Calculated properties

At the PBEsol level, ClO3Rb (P21/m) shows a formation energy of -0.85 eV per atom. In the lab, ClO3Rb (R3m) shows a formation enthalpy of -93.8 kcal/mol (298 K).

According to PBE, MnO4Pt (Cmmm) has a formation energy of -1.05 eV per atom.

At the PET-OMAD-S (machine-learned potential) level, Al2AuInP4 (Pmm2) shows a formation energy of -0.21 eV per atom.

At the PBE level, AuCuO (Cmme) shows a formation energy of -0.18 eV per atom.

At the PBEsol level, ordered SnSe0.25S0.75 (Pm-3m) shows a formation energy of -0.44 eV per atom.

At the PBEsol level, Cd4OSb2 (I4/mmm) shows a formation energy of -0.16 eV per atom.

At the PW91 level, CuIn8Mn2Ni (P422) (remark: doubtful: it includes the strain energy of another functional's geometry) shows a formation energy of 0.04 eV per atom.

According to PBEsol, GeO6Ti2 (C222) has a formation energy of -2.52 eV per atom.

According to revTPSS, ordered Sn0.3Ge0.4Si0.3 (Cm) has a formation energy of 0.11 eV per atom.

According to r2SCAN+D3(BJ), MoS8Ta2Ti (Pmm2) has a formation energy of -1.20 eV per atom.

According to SevenNet-l3i5+D3(BJ) (machine-learned potential), ScLuO3 (P3m1) has a formation energy of -3.62 eV per atom.

At the LDA level, AlTa (P4/mmm) shows a formation energy of -0.22 eV per atom. When AlTa (phase not stated) is measured, the formation enthalpy is -19.2 kcal/mol (298 K).

According to PBE+D3(BJ), ordered GaP0.25As0.75 (Cm) has a formation energy of -0.33 eV per atom.

According to PET-OMat-S (machine-learned potential), B5GaN3P3 (P3m1) (remark: doubtful: it includes the strain energy of another functional's geometry) has a formation energy of 0.28 eV per atom.

At the PET-OMAD-S (machine-learned potential) level, BaMgSi (P4/nmm) shows a formation energy of -0.41 eV per atom.

According to SCAN, Hf2PtSn2Te10 (P3m1) (remark: doubtful: it includes the strain energy of another functional's geometry) has a formation energy of -0.47 eV per atom.

At the PBE+D3(BJ) level, AlAs2GaIn2P2 (Cm) (remark: doubtful: it includes the strain energy of another functional's geometry) shows a formation energy of -0.27 eV per atom.

At the PBE level, Nb3Mn2Al13 (Cmmm) shows a formation energy of -0.35 eV per atom.

According to PET-MAD-S 1.6 (machine-learned potential), BaHfGeCl (R3m) has a formation energy of -0.96 eV per atom.

At the LDA level, Sb2Te3Y4 (P-43m) (remark: doubtful: it includes the strain energy of another functional's geometry) shows a formation energy of -0.71 eV per atom.

At the LDA level, SeSnTeZn (Pm) (remark: doubtful: it includes the strain energy of another functional's geometry) shows a formation energy of -0.27 eV per atom.

At the r²SCAN level, normal spinel Mg2O4Ti (Fd-3m) (remark: doubtful: it includes the strain energy of another functional's geometry) shows a formation energy of -3.22 eV per atom. Experiment gives Mg2O4Ti (Fd-3m) a formation enthalpy of -2164 kJ/mol (298 K).

At the MACE-MPA-0 (machine-learned potential) level, NbO6SbSr2 (Pmm2) shows a formation energy of -2.48 eV per atom.

According to PBEsol, S5TaV (I4mm) (remark: doubtful: it includes the strain energy of another functional's geometry) has a formation energy of -0.47 eV per atom.

At the LDA level, Bi2Sc2Se3Te3 (Cm) (remark: doubtful: it includes the strain energy of another functional's geometry) shows a formation energy of -0.77 eV per atom.

At the PBE level, CdFe4GeMn2 (R-3m) shows a formation energy of 0.22 eV per atom.

At the PET-MAD-S 1.6 (machine-learned potential) level, N6Nb3Ta2Ti (Cm) shows a formation energy of -1.29 eV per atom.

According to r2SCAN+D3(BJ), InAu3S2 (Pmma) (remark: doubtful: it includes the strain energy of another functional's geometry) has a formation energy of -0.05 eV per atom.

At the LDA level, P2PbSn (P-6m2) shows a formation energy of 0.14 eV per atom.

At the r²SCAN level, C2HfTa (P4/mmm) (remark: doubtful: it includes the strain energy of another functional's geometry) shows a formation energy of -0.95 eV per atom.

At the PET-OMAD-S+D3(BJ) (machine-learned potential) level, HgZnSTe (P3m1) shows a formation energy of -0.26 eV per atom.

According to PET-OMat-S (machine-learned potential), NbSiC2 (P63mc) has a formation energy of 0.14 eV per atom.